First-principles data

| compound | symmetry | theory | remark | electron effective mass [m_e] |
|---|---|---|---|---|
| SrMg2CrN4 | Pmn21 | PBEsol | doubtful | 2.24 |